Computed values

| Compound | Functional | Bader charge on the adsorbate (net) [e] | ΔΦ (after minus before adsorption) at one adsorbate per 1.02 nm² [eV] | ω_max of the adsorbate (harmonic) [cm^-1] |
|---|---|---|---|---|
| Si(CH₃)₃* on Ru(0001) | rev-vdW-DF2 | 0.13 | -0.80 | 3031 |